Simulation summary

monoclinic PdNb$_2$O$_6$ (space group C2/c, #15) / r2SCAN / E_above_hull: 67 meV per atom / cohesive energy E$_c$: 6.09 eV/atom / density: 5.48 g/cm³
Sc4Rh2PdSn (space group R-3m) / r2SCAN / principal EFG component V$_{zz}$ at the Rh site: -0.05 ×10²¹ V/m² / (V$_{xx}$ − V$_{yy}$)/V$_{zz}$ at the Rh site: 0.00 / principal EFG component V$_{zz}$ at the Pd site: 1.40 ×10²¹ V/m² / (V$_{xx}$ − V$_{yy}$)/V$_{zz}$ at the Pd site: 0.00 / Pd quadrupolar coupling magnitude: 22.4 MHz / highest Pd NQR frequency: 6.71 MHz
tetragonal YZr$_2$Ga$_2$ (space group P4/mbm, #127) / r2SCAN / yttrium 4d occupation number per atom: 2.0 / E$_F$-referenced center of mass of the occupied Y 4d partial DOS: -1.45 eV / zirconium 4d occupation number per atom: 3.0 / E$_F$-referenced center of mass of the occupied Zr 4d partial DOS: -1.30 eV / gallium 4s occupation number per atom: 1.1 / E$_F$-referenced center of mass of the occupied Ga 4s partial DOS: -6.44 eV
tetragonal AuCo₂FeN (space group P4/mmm) / r2SCAN / saturation magnetization: 1.25 T / degree of spin polarisation at the Fermi energy: -70 %
NaCuI2Br6 (space group P-1) / r²SCAN+rVV10 / average Bader volume of Na: 10.1 Å3 / average Bader volume of Cu: 12.7 Å3 / average Bader volume of I: 39.6 Å3 / average Bader volume of Br: 34.8 Å3
hexagonal Ti$_6$In$_2$Ge (space group P-62m, #189) / r2SCAN / formation energy per atom: -0.3 eV/atom
triclinic Y$_{11}$Nb$_3$O$_{24}$ (space group P1, #1) / r2SCAN / elastic constant C$_{24}$: -7.6 GPa / elastic constant C$_{25}$: -3.2 GPa / elastic constant C$_{26}$: 3.3 GPa / elastic constant C$_{34}$: -16.6 GPa / elastic constant C$_{35}$: 13.3 GPa / elastic constant C$_{36}$: -0.7 GPa
Hf4ZnAlC2 (space group P-6m2) / r2SCAN / real part of the dielectric function at 633 nm: -0.61 / dielectric loss factor ε″ at 633 nm wavelength: 12
rhombohedral Mg$_2$Ir$_3$Ga$_2$ (space group R-3m, #166) / r2SCAN / Ir–Ga nearest-neighbor distance: 2.51 Å / Mg–Ir nearest-neighbor distance: 2.68 Å
monoclinic V$_2$OF$_8$ (space group P2/c, #13) / HSE06 / calculated electronic band gap: 4.0 eV
triclinic ScPSe$_2$S$_2$ (space group P-1, #2) / r²SCAN+rVV10 / elastic constant C$_{11}$: 88.4 GPa / elastic constant C$_{12}$: 8.9 GPa / elastic constant C$_{13}$: 12.7 GPa / elastic constant C$_{22}$: 68.8 GPa / elastic constant C$_{23}$: 9.9 GPa / elastic constant C$_{33}$: 29.2 GPa
orthorhombic CsLuUS$_5$ (space group Cmcm, #63) / r²SCAN+rVV10 / average Bader volume of Cs: 35.7 Å3 / average Bader volume of Lu: 13.6 Å3 / average Bader volume of U: 18.6 Å3 / average Bader volume of S: 29.1 Å3